Crystal	System	Method	Remark	E_form per atom (vs. bulk metal) [eV]	Average binding energy per atom of the supported cluster, free-atom reference (positive = bound) [eV]
Ta_4 cluster on α-cristobalite SiO₂(101) (2.4 OSiMe3/nm², 2.4 OH/nm²)	lowest total energy among the structures sampled, no cluster-surface reaction	PBEsol	the same calculation in r2SCAN+rVV10 missed its lab check; may include a change of the surface itself; an atom lies within the surface; rests on an intact structure that is metastable against reacting with the surface; the flat form isn't level	3.74	5.19